Compound, Symmetry, System, Theory, Remark, Result
Cs2MnCl4Br2, I4/mmm, -, DFT (r2SCAN), -, formation energy -1.71 eV/atom
SnPbGe3Si3, Pm, -0.8% biaxial strain in the (001) plane, GFN1-xTB (tight binding), without LO-TO splitting, highest zone-center phonon frequency 331 cm-1
L12 AlCu3, Pm-3m, -, rSCAN, -, volume 12.1 Å³/atom
MgScCuP2, P3m1, -, hybrid DFT (HSE06), doubtful: it includes the strain energy of another functional's geometry, formation energy -0.97 eV/atom